Simulation summary

At the r²SCAN level, InNiF$_6$ (R-3, #148) (+3% uniaxial strain along [0001]) shows a lattice constant a of 4.999 Å, a lattice constant c of 14.15 Å, a density of 4.678 g/cm³, a mean distance to the nearest neighbour of 1.923 Å, a shortest distance from In to its first shell of neighbours of 2.086 Å and a longest distance from In to its first shell of neighbours of 2.086 Å.